First-principles data

According to r2SCAN, SnCo4Ti (No. 216) has a saturation magnetic polarisation J_s of 0.89 T and a spin polarization ratio at the Fermi level of -97 %.
At the r2SCAN+U level, FrCrSe2O8 (No. 148) shows a saturation magnetic polarisation J_s of 0.17 T.
At the r2SCAN level, AgCu2F6 (C2/m) shows a saturation magnetic polarisation J_s of 0.30 T and a spin polarization ratio at the Fermi level of -100 %.
At the r2SCAN level, RuCr5V6 (No. 71) shows a saturation magnetic polarisation J_s of 0.19 T and a spin polarization ratio at the Fermi level of -64 %.
At the r2SCAN+U level, CrWO4 (P21/c) shows a saturation magnetic polarisation J_s of 0.72 T.
At the r2SCAN level, YFe3Ge2 (C2/m) shows a saturation magnetic polarisation J_s of 0.91 T and a spin polarization ratio at the Fermi level of 0.0 %.
At the r2SCAN level, Tl2PdEu (No. 63) shows a saturation magnetic polarisation J_s of 0.83 T and a spin polarization ratio at the Fermi level of 29 %.
According to r2SCAN, orthorhombic FeMnP has a saturation magnetic polarisation J_s of 1.34 T and a spin polarization ratio at the Fermi level of 15 %.
At the r2SCAN level, BiAlY4 (No. 216) shows a saturation magnetic polarisation J_s of 0.045 T and a spin polarization ratio at the Fermi level of -37 %.
According to r2SCAN, In2Pt9Mn (No. 123) has a saturation magnetic polarisation J_s of 0.28 T and a spin polarization ratio at the Fermi level of 18 %.
According to r2SCAN+U, KTP-type KCrPO4F has a saturation magnetic polarisation J_s of 0.33 T.
According to r2SCAN, PtRhFeV (No. 47) has a saturation magnetic polarisation J_s of 0.37 T and a spin polarization ratio at the Fermi level of -75 %.